Within optB88-vdW//rev-vdW-DF2, the reaction IrCp(CO)2(g) → Ir(s) + 5/2 C2H2(g) + 2 CO(g) (remark: this method missed its lab check, putting depositions too far uphill) is found to have an electronic contribution to the reaction energy of 6.21 eV, a reaction Gibbs energy at 200 °C with all gaseous species at partial pressures of 1 bar of 3.27 eV, a reaction Gibbs energy at 300 °C with all gaseous species at partial pressures of 1 bar of 2.72 eV and a reaction Gibbs energy at 400 °C with all gaseous species at partial pressures of 1 bar of 2.17 eV. the overall reaction Ti(N(CH3)2)4(g) + 2 SiH4(g) → TiSi2(s) + 4 HCN(g) + 6 H2(g) + 4 CH4(g) was studied in rev-vdW-DF2 (remark: this method missed its lab check, putting depositions too far uphill), where its electronic contribution to the reaction energy equals 4.96 eV, its reaction Gibbs energy at 200 °C with all gaseous species at partial pressures of 1 bar equals -3.09 eV, its reaction Gibbs energy at 300 °C with all gaseous species at partial pressures of 1 bar equals -4.53 eV and its reaction Gibbs energy at 400 °C with all gaseous species at partial pressures of 1 bar equals -5.98 eV. the reaction 31 NiCp(NO)(g) + 31 SiHCl3(g) + 105 H2(g) → Ni31Si12(s) + 31 CpH(g) + 19 SiCl2(g) + 55 HCl(g) + 31 NH3(g) + 31 H2O(g) was studied in RPBE//rev-vdW-DF2 (remark: this method missed its lab check, putting depositions too far uphill), where its electronic contribution to the reaction energy equals -51.08 eV, its reaction Gibbs energy at 200 °C with all gaseous species at partial pressures of 1 bar equals -47.77 eV, its reaction Gibbs energy at 300 °C with all gaseous species at partial pressures of 1 bar equals -50.12 eV and its reaction Gibbs energy at 400 °C with all gaseous species at partial pressures of 1 bar equals -52.14 eV. Within rev-vdW-DF2, the reaction Ti(N(CH3)2)3Cp(g) + SiCl4(g) → TiSi(s) + 4 C2H4(g) + 3 HCN(g) + 4 HCl(g) (remark: this method missed its lab check, putting depositions too far uphill) is found to have an electronic contribution to the reaction energy of 11.09 eV, a reaction Gibbs energy at 200 °C with all gaseous species at partial pressures of 1 bar of 3.57 eV, a reaction Gibbs energy at 300 °C with all gaseous species at partial pressures of 1 bar of 2.19 eV and a reaction Gibbs energy at 400 °C with all gaseous species at partial pressures of 1 bar of 0.82 eV. the reaction Zr(N(CH3)2)3Cp(g) + 2 SiH3N(CH3)2(g) → ZrSi2(s) + 5 CH3NCH2(g) + 5/2 C2H4(g) + 3 H2(g) was studied in rev-vdW-DF2 (remark: this method missed its lab check, putting depositions too far uphill), where its electronic contribution to the reaction energy equals 6.59 eV, its reaction Gibbs energy at 200 °C with all gaseous species at partial pressures of 1 bar equals 0.86 eV, its reaction Gibbs energy at 300 °C with all gaseous species at partial pressures of 1 bar equals -0.19 eV and its reaction Gibbs energy at 400 °C with all gaseous species at partial pressures of 1 bar equals -1.25 eV. Within RPBE//rev-vdW-DF2, the reaction 12 HfCpCl3(g) + 4 NH3(g) → Hf3N4(s) + 9 HfCl4(g) + 12 CpH(g) (remark: this method missed its lab check, putting depositions too far uphill) is found to have an electronic contribution to the reaction energy of 7.09 eV, a reaction Gibbs energy at 200 °C with all gaseous species at partial pressures of 1 bar of 2.90 eV, a reaction Gibbs energy at 300 °C with all gaseous species at partial pressures of 1 bar of 2.22 eV and a reaction Gibbs energy at 400 °C with all gaseous species at partial pressures of 1 bar of 1.57 eV. the reaction Rh(CH2CHCHCH2)Cp(g) + 47/6 O3(g) → Rh(s) + 9 CO2(g) + 11/2 H2O(g) was studied in r2SCAN+rVV10//rev-vdW-DF2 (remark: this method missed its lab check, putting depositions too far uphill), where its electronic contribution to the reaction energy equals -63.71 eV, its reaction Gibbs energy at 200 °C with all gaseous species at partial pressures of 1 bar equals -67.02 eV, its reaction Gibbs energy at 300 °C with all gaseous species at partial pressures of 1 bar equals -67.80 eV and its reaction Gibbs energy at 400 °C with all gaseous species at partial pressures of 1 bar equals -68.56 eV. the reaction 17/8 Mo5Si3(s) + Mo(PF3)6(g) → 15/8 Mo3Si(s) + 6 MoP(s) + 9/2 SiF4(g) was studied in optB88-vdW//rev-vdW-DF2 (remark: this method missed its lab check, putting depositions too far uphill), where its electronic contribution to the reaction energy equals -16.50 eV, its reaction Gibbs energy at 200 °C with all gaseous species at partial pressures of 1 bar equals -18.85 eV, its reaction Gibbs energy at 300 °C with all gaseous species at partial pressures of 1 bar equals -19.29 eV and its reaction Gibbs energy at 400 °C with all gaseous species at partial pressures of 1 bar equals -19.72 eV. Within r2SCAN+rVV10//rev-vdW-DF2, the reaction Ni(iPr-dad)2(g) + 2 SiH3N(CH3)2(g) → NiSi2(s) + 2 iPr-dad(g) + 2 CH3CN(g) + 6 H2(g) (iPr-dad: 1,4-diisopropyl-1,4-diazabutadiene) (remark: this method missed its lab check, putting depositions too far uphill) is found to have an electronic contribution to the reaction energy of 3.45 eV, a reaction Gibbs energy at 200 °C with all gaseous species at partial pressures of 1 bar of -2.06 eV, a reaction Gibbs energy at 300 °C with all gaseous species at partial pressures of 1 bar of -3.01 eV and a reaction Gibbs energy at 400 °C with all gaseous species at partial pressures of 1 bar of -3.97 eV. Within optB88-vdW//rev-vdW-DF2, the reaction 3 MoO2Br2(g) + 2 Si2H6(g) → Mo(s) + 2 MoOBr3(g) + 4 SiO(g) + 6 H2(g) (remark: this method missed its lab check, putting depositions too far uphill) is found to have an electronic contribution to the reaction energy of 5.51 eV, a reaction Gibbs energy at 200 °C with all gaseous species at partial pressures of 1 bar of 0.82 eV, a reaction Gibbs energy at 300 °C with all gaseous species at partial pressures of 1 bar of -0.09 eV and a reaction Gibbs energy at 400 °C with all gaseous species at partial pressures of 1 bar of -0.99 eV. the reaction Ni(EtCp)2(g) + 11/2 [AlH(CH3)2]2(g) → NiAl3(s) + 2 Al(EtCp)(CH3)2(g) + 6 Al(CH3)3(g) + 11/2 H2(g) was studied in r2SCAN+rVV10//rev-vdW-DF2 (remark: this method missed its lab check, putting depositions too far uphill), where its electronic contribution to the reaction energy equals 1.30 eV, its reaction Gibbs energy at 200 °C with all gaseous species at partial pressures of 1 bar equals -3.70 eV, its reaction Gibbs energy at 300 °C with all gaseous species at partial pressures of 1 bar equals -4.66 eV and its reaction Gibbs energy at 400 °C with all gaseous species at partial pressures of 1 bar equals -5.62 eV. Within rev-vdW-DF2, the reaction 2 Ni(CH2CHCH2)Cp(g) + 2 SiHCl3(g) → Ni2Si(s) + 2 CpH(g) + SiCl2(g) + 3 C2H2(g) + 4 HCl(g) (remark: this method missed its lab check, putting depositions too far uphill) is found to have an electronic contribution to the reaction energy of 8.71 eV, a reaction Gibbs energy at 200 °C with all gaseous species at partial pressures of 1 bar of 3.85 eV, a reaction Gibbs energy at 300 °C with all gaseous species at partial pressures of 1 bar of 2.95 eV and a reaction Gibbs energy at 400 °C with all gaseous species at partial pressures of 1 bar of 2.06 eV. the reaction Cu(P(CH3)3)Cp(g) + 1/2 Al(C2H5)3(g) → Cu(s) + 1/2 Al(C2H5)2Cp(g) + 1/2 CpH(g) + P(CH3)3(g) + 1/2 C2H4(g) was studied in RPBE//rev-vdW-DF2 (remark: this method missed its lab check, putting depositions too far uphill), where its electronic contribution to the reaction energy equals -0.02 eV, its reaction Gibbs energy at 200 °C with all gaseous species at partial pressures of 1 bar equals -0.68 eV, its reaction Gibbs energy at 300 °C with all gaseous species at partial pressures of 1 bar equals -0.80 eV and its reaction Gibbs energy at 400 °C with all gaseous species at partial pressures of 1 bar equals -0.92 eV. Within optB88-vdW//rev-vdW-DF2, the reaction Ti(CH3CH(CH3)O)4(g) + 3 Al(CH3)3(g) → Al3Ti(s) + 4 CH3CHCH2(g) + 5/3 CH3CCH(g) + 4 CO(g) + 73/6 H2(g) (remark: this method missed its lab check, putting depositions too far uphill) is found to have an electronic contribution to the reaction energy of 18.80 eV, a reaction Gibbs energy at 200 °C with all gaseous species at partial pressures of 1 bar of 5.36 eV, a reaction Gibbs energy at 300 °C with all gaseous species at partial pressures of 1 bar of 3.12 eV and a reaction Gibbs energy at 400 °C with all gaseous species at partial pressures of 1 bar of 0.86 eV. the reaction 26 HfSi(s) + Hf(N(CH3)2)3Cp(g) → 13 HfSi2(s) + 11 HfC(s) + 3 HfN(s) + 23/2 H2(g) was studied in rev-vdW-DF2 (remark: this method missed its lab check, putting depositions too far uphill), where its electronic contribution to the reaction energy equals -9.25 eV, its reaction Gibbs energy at 200 °C with all gaseous species at partial pressures of 1 bar equals -17.76 eV, its reaction Gibbs energy at 300 °C with all gaseous species at partial pressures of 1 bar equals -18.91 eV and its reaction Gibbs energy at 400 °C with all gaseous species at partial pressures of 1 bar equals -20.13 eV. the gas–solid reaction 1 MoCl5(g) + 9/2 SiH3N(CH3)2(g) → 1 MoSi2(s) + 9/2 CH3NCH2(g) + 5/2 SiCl2(g) + 9 H2(g) was studied in optB88-vdW//rev-vdW-DF2 (remark: this method missed its lab check, putting depositions too far uphill), where its electronic contribution to the reaction energy equals 5.64 eV, its reaction Gibbs energy at 200 °C with all gaseous species at partial pressures of 1 bar equals -1.87 eV, its reaction Gibbs energy at 300 °C with all gaseous species at partial pressures of 1 bar equals -3.19 eV and its reaction Gibbs energy at 400 °C with all gaseous species at partial pressures of 1 bar equals -4.52 eV. Within rev-vdW-DF2, the reaction 1/2 W(s) + HI(g) → 1/2 WI2(s) + 1/2 H2(g) (remark: not checked against measurements) is found to have an electronic contribution to the reaction energy of -0.63 eV, a reaction Gibbs energy at 200 °C with all gaseous species at partial pressures of 1 bar of -0.16 eV, a reaction Gibbs energy at 300 °C with all gaseous species at partial pressures of 1 bar of -0.07 eV and a reaction Gibbs energy at 400 °C with all gaseous species at partial pressures of 1 bar of 0.02 eV. the reaction 2 ScSi(s) + Si2Cl6(g) → 2 ScCl3(s) + 4 Si(s) was studied in RPBE//rev-vdW-DF2 (remark: not checked against measurements), where its electronic contribution to the reaction energy equals -3.87 eV, its reaction Gibbs energy at 200 °C with all gaseous species at partial pressures of 1 bar equals -2.81 eV, its reaction Gibbs energy at 300 °C with all gaseous species at partial pressures of 1 bar equals -2.60 eV and its reaction Gibbs energy at 400 °C with all gaseous species at partial pressures of 1 bar equals -2.41 eV. the reaction PtF6(g) + 1/2 B2H6(g) → Pt(s) + BF3(g) + 3 HF(g) was studied in rev-vdW-DF2 (remark: this method missed its lab check, putting depositions too far uphill), where its electronic contribution to the reaction energy equals -11.71 eV, its reaction Gibbs energy at 200 °C with all gaseous species at partial pressures of 1 bar equals -13.27 eV, its reaction Gibbs energy at 300 °C with all gaseous species at partial pressures of 1 bar equals -13.60 eV and its reaction Gibbs energy at 400 °C with all gaseous species at partial pressures of 1 bar equals -13.94 eV. Within r2SCAN+rVV10//rev-vdW-DF2, the reaction Ru(acac)3(g) + 2 Al(CH3)3(g) → RuAl(s) + Al(acac)(CH3)2(g) + 5/2 CHCCCH(g) + 4 CO(g) + 21/2 H2(g) (acac: acetylacetonate) (remark: this method missed its lab check, putting depositions too far uphill) is found to have an electronic contribution to the reaction energy of 17.31 eV, a reaction Gibbs energy at 200 °C with all gaseous species at partial pressures of 1 bar of 5.28 eV, a reaction Gibbs energy at 300 °C with all gaseous species at partial pressures of 1 bar of 3.28 eV and a reaction Gibbs energy at 400 °C with all gaseous species at partial pressures of 1 bar of 1.26 eV. Within rev-vdW-DF2, the reaction ScSi(s) + SiH3N(CH3)2(g) → ScN(s) + 2 SiC(s) + 9/2 H2(g) (remark: not checked against measurements) is found to have an electronic contribution to the reaction energy of -2.58 eV, a reaction Gibbs energy at 200 °C with all gaseous species at partial pressures of 1 bar of -4.87 eV, a reaction Gibbs energy at 300 °C with all gaseous species at partial pressures of 1 bar of -5.20 eV and a reaction Gibbs energy at 400 °C with all gaseous species at partial pressures of 1 bar of -5.53 eV. Within r2SCAN+rVV10//rev-vdW-DF2, the reaction Co(tmeda)Cl2(g) + 5/3 AlI3(g) → CoAl(s) + 2/3 AlCl3(g) + 1/2 C2H4(g) + 2 HCN(g) + 5/2 I2(g) + 3 CH4(g) (tmeda: tetramethylethylenediamine) (remark: this method missed its lab check, putting depositions too far uphill) is found to have an electronic contribution to the reaction energy of 5.29 eV, a reaction Gibbs energy at 200 °C with all gaseous species at partial pressures of 1 bar of 0.59 eV, a reaction Gibbs energy at 300 °C with all gaseous species at partial pressures of 1 bar of -0.26 eV and a reaction Gibbs energy at 400 °C with all gaseous species at partial pressures of 1 bar of -1.11 eV. Within r2SCAN+rVV10//rev-vdW-DF2, the WCl6 + Si2H6 reaction WCl6(g) + 3/2 Si2H6(g) → W(s) + 3 SiCl2(g) + 9/2 H2(g) (remark: this method missed its lab check, putting depositions too far uphill) is found to have an electronic contribution to the reaction energy of 1.22 eV, a reaction Gibbs energy at 200 °C with all gaseous species at partial pressures of 1 bar of -2.33 eV, a reaction Gibbs energy at 300 °C with all gaseous species at partial pressures of 1 bar of -2.99 eV and a reaction Gibbs energy at 400 °C with all gaseous species at partial pressures of 1 bar of -3.66 eV. 4 Ti(CH3)Cl3(g) + Al(CH3)3(g) → TiAl(s) + 3 TiCl4(g) + 7 CH3(g) was studied in optB88-vdW//rev-vdW-DF2 (remark: this method missed its lab check, putting depositions too far uphill), where its electronic contribution to the reaction energy equals 11.72 eV, its reaction Gibbs energy at 200 °C with all gaseous species at partial pressures of 1 bar equals 8.21 eV, its reaction Gibbs energy at 300 °C with all gaseous species at partial pressures of 1 bar equals 7.59 eV and its reaction Gibbs energy at 400 °C with all gaseous species at partial pressures of 1 bar equals 6.98 eV. Within RPBE//rev-vdW-DF2, the reaction 5 TaF5(g) + 10.16 SiHCl3(g) + 11.97 H2(g) → Ta5Si3(s) + 60/17 SiF4(g) + 3.627 SiHF3(g) + 518/17 HCl(g) (remark: this method missed its lab check, putting depositions too far uphill) is found to have an electronic contribution to the reaction energy of 14.07 eV, a reaction Gibbs energy at 200 °C with all gaseous species at partial pressures of 1 bar of 7.70 eV, a reaction Gibbs energy at 300 °C with all gaseous species at partial pressures of 1 bar of 6.35 eV and a reaction Gibbs energy at 400 °C with all gaseous species at partial pressures of 1 bar of 5.02 eV. Within RPBE//rev-vdW-DF2, the reaction 4 W(s) + Zn(C2H5)2(g) → 4 WC(s) + Zn(s) + 5 H2(g) (remark: this method missed its lab check, putting depositions too far uphill) is found to have an electronic contribution to the reaction energy of 0.39 eV, a reaction Gibbs energy at 200 °C with all gaseous species at partial pressures of 1 bar of -2.46 eV, a reaction Gibbs energy at 300 °C with all gaseous species at partial pressures of 1 bar of -2.83 eV and a reaction Gibbs energy at 400 °C with all gaseous species at partial pressures of 1 bar of -3.22 eV. Within rev-vdW-DF2, the reaction Cu(hfac)(cod)(g) + 3 AlH3(N(CH3)3)(g) → CuAl2(s) + AlH2(hfac)(g) + cod(g) + 3 N(CH3)3(g) + 7/2 H2(g) (cod: 1,5-cyclooctadiene, hfac: hexafluoroacetylacetonate) (remark: this method missed its lab check, putting depositions too far uphill) is found to have an electronic contribution to the reaction energy of -1.42 eV, a reaction Gibbs energy at 200 °C with all gaseous species at partial pressures of 1 bar of -4.40 eV, a reaction Gibbs energy at 300 °C with all gaseous species at partial pressures of 1 bar of -4.97 eV and a reaction Gibbs energy at 400 °C with all gaseous species at partial pressures of 1 bar of -5.54 eV. Within RPBE//rev-vdW-DF2, the reaction Ni(tmeda)Cl2(g) + 2/3 NH3(g) → Ni(s) + tmeda(g) + 1/3 N2(g) + 2 HCl(g) (tmeda: tetramethylethylenediamine) (remark: this method missed its lab check, putting depositions too far uphill) is found to have an electronic contribution to the reaction energy of 0.86 eV, a reaction Gibbs energy at 200 °C with all gaseous species at partial pressures of 1 bar of -0.70 eV, a reaction Gibbs energy at 300 °C with all gaseous species at partial pressures of 1 bar of -0.97 eV and a reaction Gibbs energy at 400 °C with all gaseous species at partial pressures of 1 bar of -1.23 eV. the reaction 5 TiCpCl3(g) + 31/4 Si3H8(g) → Ti5Si3(s) + 5 cyclo[CH(SiH3)CHCHCHCH](g) + 15/2 SiCl2(g) + 8 H2(g) + 31/4 SiH4(g) was studied in rev-vdW-DF2 (remark: this method missed its lab check, putting depositions too far uphill), where its electronic contribution to the reaction energy equals 14.71 eV, its reaction Gibbs energy at 200 °C with all gaseous species at partial pressures of 1 bar equals 5.02 eV, its reaction Gibbs energy at 300 °C with all gaseous species at partial pressures of 1 bar equals 3.23 eV and its reaction Gibbs energy at 400 °C with all gaseous species at partial pressures of 1 bar equals 1.47 eV. the reaction 2 Ni(CH2CHCH2)Cp(g) + 101/14 Al(CH3)3(g) → Ni2Al3(s) + 2 Al(CH3)2Cp(g) + 31/14 AlCp(g) + 11/14 H2(g) + 88/7 CH4(g) was studied in r2SCAN+rVV10//rev-vdW-DF2 (remark: this method missed its lab check, putting depositions too far uphill), where its electronic contribution to the reaction energy equals -7.77 eV, its reaction Gibbs energy at 200 °C with all gaseous species at partial pressures of 1 bar equals -10.72 eV, its reaction Gibbs energy at 300 °C with all gaseous species at partial pressures of 1 bar equals -11.33 eV and its reaction Gibbs energy at 400 °C with all gaseous species at partial pressures of 1 bar equals -11.90 eV. Within r2SCAN+rVV10//rev-vdW-DF2, the reaction Ru(PhEt)(chd)(g) + 7 N2H4(g) → Ru(s) + 14 HCN(g) + 16 H2(g) (PhEt: ethylbenzene, chd: 1,3-cyclohexadiene) (remark: this method missed its lab check, putting depositions too far uphill) is found to have an electronic contribution to the reaction energy of 19.18 eV, a reaction Gibbs energy at 200 °C with all gaseous species at partial pressures of 1 bar of -0.18 eV, a reaction Gibbs energy at 300 °C with all gaseous species at partial pressures of 1 bar of -3.29 eV and a reaction Gibbs energy at 400 °C with all gaseous species at partial pressures of 1 bar of -6.45 eV. the reaction 5 Mo(CO)6(g) + 3 SiH3N(CH3)2(g) → Mo5Si3(s) + 3 CH3NCH2(g) + 30 CO(g) + 6 H2(g) was studied in RPBE//rev-vdW-DF2 (remark: this method missed its lab check, putting depositions too far uphill), where its electronic contribution to the reaction energy equals 23.22 eV, its reaction Gibbs energy at 200 °C with all gaseous species at partial pressures of 1 bar equals 0.35 eV, its reaction Gibbs energy at 300 °C with all gaseous species at partial pressures of 1 bar equals -3.93 eV and its reaction Gibbs energy at 400 °C with all gaseous species at partial pressures of 1 bar equals -8.16 eV.